First-principles data

Task: estimate the r²SCAN result for the recoil ejection of Ti from the surface of initially bare TiN(100), with N replaced by 3 Cl at 2.8 per nm² (surface-normal outward recoil, Ti with 1 Ti-N / 4 Ti-Cl bonds to the surface, 0.48 Å below the topmost atom, lateral cell 0.71 nm², 0 K).
Answer: titanium–nitrogen bond length to the surface before the kick 1.98 Å, mean length of its Ti–Cl bonds with the surface prior to the kick 2.38 Å, Bader effective charge of the struck titanium atom before momentum transfer 1.74 e, mean Bader charge on the bonded Cl neighbors before the kick -0.65 e and mean Bader charge on the bonded N neighbors before the kick -1.85 e